compound; symmetry; system; theory; defect formation energy without geometry optimisation [eV]
Ca6GaN5; #193; neutral point defect Va_N, site 6g at 0.7 0 0.25, N-rich; r²SCAN; 2.14